Ta0.59Al0.28Bi0.13O2.09 glass
functional: r2SCAN+rVV10
remark: a learned potential made the glass; this method failed its lab check; its conductivities tend to be low
Allen-Feldman thermal conductivity (100 K): 0.320 W/(m K)
Allen-Feldman thermal conductivity (150 K): 0.436 W/(m K)
Allen-Feldman thermal conductivity (200 K): 0.522 W/(m K)
Allen-Feldman thermal conductivity (250 K): 0.586 W/(m K)
Allen-Feldman thermal conductivity (400 K): 0.699 W/(m K)
Allen-Feldman thermal conductivity (500 K): 0.737 W/(m K)

La0.5Nb0.37Ta0.13O2 glass
functional: r2SCAN+rVV10
remark: a learned potential made the glass; this method failed its lab check; its conductivities tend to be low
Allen-Feldman thermal conductivity (600 K): 0.809 W/(m K)

Nb0.51Ti0.49O2.25 glass
functional: r2SCAN+rVV10
remark: a learned potential made the glass; this method failed its lab check; its conductivities tend to be low
Allen-Feldman thermal conductivity (100 K): 0.461 W/(m K)
Allen-Feldman thermal conductivity (150 K): 0.653 W/(m K)
Allen-Feldman thermal conductivity (200 K): 0.790 W/(m K)
Allen-Feldman thermal conductivity (250 K): 0.889 W/(m K)
Allen-Feldman thermal conductivity (400 K): 1.05 W/(m K)
Allen-Feldman thermal conductivity (500 K): 1.11 W/(m K)

Si0.83La0.17Ox glass
functional: r2SCAN+rVV10
remark: a learned potential made the glass; this method failed its lab check; its conductivities tend to be low
Allen-Feldman thermal conductivity (100 K): 0.388 W/(m K)
Allen-Feldman thermal conductivity (150 K): 0.530 W/(m K)
Allen-Feldman thermal conductivity (200 K): 0.630 W/(m K)
Allen-Feldman thermal conductivity (250 K): 0.704 W/(m K)
Allen-Feldman thermal conductivity (400 K): 0.837 W/(m K)
Allen-Feldman thermal conductivity (500 K): 0.886 W/(m K)

Si0.67P0.28K0.05O2.06 glass
functional: r2SCAN+rVV10
remark: a learned potential made the glass; the cells have voids; this method failed its lab check; its conductivities tend to be low
Allen-Feldman thermal conductivity (100 K): 0.383 W/(m K)
Allen-Feldman thermal conductivity (150 K): 0.527 W/(m K)
Allen-Feldman thermal conductivity (200 K): 0.630 W/(m K)
Allen-Feldman thermal conductivity (250 K): 0.705 W/(m K)
Allen-Feldman thermal conductivity (400 K): 0.844 W/(m K)
Allen-Feldman thermal conductivity (500 K): 0.895 W/(m K)

Al0.72Si0.18Ca0.1O1.54 glass
functional: r2SCAN+rVV10
remark: a learned potential made the glass; this method failed its lab check; its conductivities tend to be low
Allen-Feldman thermal conductivity (600 K): 1.50 W/(m K)

Se0.94As0.06 glass
functional: r2SCAN+rVV10
remark: a learned potential made the glass; this method failed its lab check; its conductivities tend to be low
Allen-Feldman thermal conductivity (100 K): 0.126 W/(m K)
Allen-Feldman thermal conductivity (150 K): 0.132 W/(m K)
Allen-Feldman thermal conductivity (200 K): 0.134 W/(m K)
Allen-Feldman thermal conductivity (250 K): 0.136 W/(m K)
Allen-Feldman thermal conductivity (400 K): 0.137 W/(m K)
Allen-Feldman thermal conductivity (500 K): 0.137 W/(m K)

SiNH glass (atomic ratio Si:N:H = 40:35:25, density 2.564 g/cm³)
functional: r2SCAN+rVV10
remark: a learned potential made the glass; this method failed its lab check; its conductivities tend to be low
Allen-Feldman thermal conductivity (100 K): 0.411 W/(m K)
Allen-Feldman thermal conductivity (150 K): 0.621 W/(m K)
Allen-Feldman thermal conductivity (200 K): 0.775 W/(m K)
Allen-Feldman thermal conductivity (250 K): 0.890 W/(m K)
Allen-Feldman thermal conductivity (400 K): 1.10 W/(m K)
Allen-Feldman thermal conductivity (500 K): 1.17 W/(m K)

amorphous As27Ge15Se43Te15
functional: r2SCAN+rVV10
remark: a learned potential made the glass; this method failed its lab check; its conductivities tend to be low
Allen-Feldman thermal conductivity (100 K): 0.122 W/(m K)
Allen-Feldman thermal conductivity (150 K): 0.128 W/(m K)
Allen-Feldman thermal conductivity (200 K): 0.131 W/(m K)
Allen-Feldman thermal conductivity (250 K): 0.133 W/(m K)
Allen-Feldman thermal conductivity (400 K): 0.135 W/(m K)
Allen-Feldman thermal conductivity (500 K): 0.135 W/(m K)

Sn0.34Al0.32In0.2Ga0.14O1.67 glass
functional: r2SCAN+rVV10
remark: a learned potential made the glass; this method failed its lab check; its conductivities tend to be low
Allen-Feldman thermal conductivity (600 K): 0.989 W/(m K)

Si0.54Na0.3B0.16O1.47 glass
functional: r2SCAN+rVV10
remark: a learned potential made the glass; this method failed its lab check; its conductivities tend to be low
Allen-Feldman thermal conductivity (600 K): 0.825 W/(m K)

Se0.57Ge0.26S0.17 glass
functional: r2SCAN+rVV10
remark: a learned potential made the glass; this method failed its lab check; its conductivities tend to be low
Allen-Feldman thermal conductivity (100 K): 0.128 W/(m K)
Allen-Feldman thermal conductivity (150 K): 0.136 W/(m K)
Allen-Feldman thermal conductivity (200 K): 0.140 W/(m K)
Allen-Feldman thermal conductivity (250 K): 0.142 W/(m K)
Allen-Feldman thermal conductivity (400 K): 0.144 W/(m K)
Allen-Feldman thermal conductivity (500 K): 0.145 W/(m K)

hafnium zirconium oxide glass (Hf0.6Zr0.4O2)
functional: r2SCAN+rVV10
remark: a learned potential made the glass; this method failed its lab check; its conductivities tend to be low
Allen-Feldman thermal conductivity (600 K): 1.06 W/(m K)

tin zinc oxide glass (Zn/(Sn+Zn) = 0.4)
functional: r2SCAN+rVV10
remark: a learned potential made the glass; this method failed its lab check; its conductivities tend to be low
Allen-Feldman thermal conductivity (100 K): 0.462 W/(m K)
Allen-Feldman thermal conductivity (150 K): 0.613 W/(m K)
Allen-Feldman thermal conductivity (200 K): 0.717 W/(m K)
Allen-Feldman thermal conductivity (250 K): 0.789 W/(m K)
Allen-Feldman thermal conductivity (400 K): 0.900 W/(m K)
Allen-Feldman thermal conductivity (500 K): 0.934 W/(m K)

Ge0.44Se0.3Si0.26 glass
functional: r2SCAN+rVV10
remark: a learned potential made the glass; this method failed its lab check; its conductivities tend to be low
Allen-Feldman thermal conductivity (600 K): 0.262 W/(m K)

an amorphous solid of 70.0% TeO2, 30.0% B2O3 by moles
functional: r2SCAN+rVV10
remark: a learned potential made the glass; this method failed its lab check; its conductivities tend to be low
Allen-Feldman thermal conductivity (600 K): 0.564 W/(m K)

amorphous Hf76La16Si8 oxynitride with 44% N
functional: r2SCAN+rVV10
remark: a learned potential made the glass; this method failed its lab check; its conductivities tend to be low
Allen-Feldman thermal conductivity (100 K): 0.379 W/(m K)
Allen-Feldman thermal conductivity (150 K): 0.506 W/(m K)
Allen-Feldman thermal conductivity (200 K): 0.602 W/(m K)
Allen-Feldman thermal conductivity (250 K): 0.673 W/(m K)
Allen-Feldman thermal conductivity (400 K): 0.789 W/(m K)
Allen-Feldman thermal conductivity (500 K): 0.825 W/(m K)

Ti0.64Hf0.14Nb0.13Si0.09O2.06 glass
functional: r2SCAN+rVV10
remark: a learned potential made the glass; this method failed its lab check; its conductivities tend to be low
Allen-Feldman thermal conductivity (600 K): 1.20 W/(m K)

amorphous In73Al13Sn8Ga6 oxide
functional: r2SCAN+rVV10
remark: a learned potential made the glass; this method failed its lab check; its conductivities tend to be low
Allen-Feldman thermal conductivity (100 K): 0.433 W/(m K)
Allen-Feldman thermal conductivity (150 K): 0.569 W/(m K)
Allen-Feldman thermal conductivity (200 K): 0.664 W/(m K)
Allen-Feldman thermal conductivity (250 K): 0.729 W/(m K)
Allen-Feldman thermal conductivity (400 K): 0.828 W/(m K)
Allen-Feldman thermal conductivity (500 K): 0.857 W/(m K)

Si0.69Al0.31O1.84 glass
functional: r2SCAN+rVV10
remark: a learned potential made the glass; the cells have voids; this method failed its lab check; its conductivities tend to be low
Allen-Feldman thermal conductivity (100 K): 0.443 W/(m K)
Allen-Feldman thermal conductivity (150 K): 0.627 W/(m K)
Allen-Feldman thermal conductivity (200 K): 0.757 W/(m K)
Allen-Feldman thermal conductivity (250 K): 0.852 W/(m K)
Allen-Feldman thermal conductivity (400 K): 1.02 W/(m K)
Allen-Feldman thermal conductivity (500 K): 1.08 W/(m K)

amorphous C78B9Si8N5 at 3.133 g/cm³
functional: r2SCAN+rVV10
remark: a learned potential made the glass; the glass is under strong stress; this method failed its lab check; its conductivities tend to be low
Allen-Feldman thermal conductivity (100 K): 0.426 W/(m K)
Allen-Feldman thermal conductivity (150 K): 0.804 W/(m K)
Allen-Feldman thermal conductivity (200 K): 1.19 W/(m K)
Allen-Feldman thermal conductivity (250 K): 1.54 W/(m K)
Allen-Feldman thermal conductivity (400 K): 2.27 W/(m K)
Allen-Feldman thermal conductivity (500 K): 2.56 W/(m K)

amorphous B75N15Si10 at 2.677 g/cm³
functional: r2SCAN+rVV10
remark: a learned potential made the glass; this method failed its lab check; its conductivities tend to be low
Allen-Feldman thermal conductivity (600 K): 1.85 W/(m K)

amorphous Si84Zr16 oxynitride with 29% N
functional: r2SCAN+rVV10
remark: a learned potential made the glass; this method failed its lab check; its conductivities tend to be low
Allen-Feldman thermal conductivity (100 K): 0.405 W/(m K)
Allen-Feldman thermal conductivity (150 K): 0.585 W/(m K)
Allen-Feldman thermal conductivity (200 K): 0.715 W/(m K)
Allen-Feldman thermal conductivity (250 K): 0.812 W/(m K)
Allen-Feldman thermal conductivity (400 K): 0.990 W/(m K)
Allen-Feldman thermal conductivity (500 K): 1.05 W/(m K)

Se0.36Sb0.33Te0.31 glass
functional: r2SCAN+rVV10
remark: a learned potential made the glass; this method failed its lab check; its conductivities tend to be low
Allen-Feldman thermal conductivity (100 K): 0.158 W/(m K)
Allen-Feldman thermal conductivity (150 K): 0.166 W/(m K)
Allen-Feldman thermal conductivity (200 K): 0.169 W/(m K)
Allen-Feldman thermal conductivity (250 K): 0.170 W/(m K)
Allen-Feldman thermal conductivity (400 K): 0.172 W/(m K)
Allen-Feldman thermal conductivity (500 K): 0.172 W/(m K)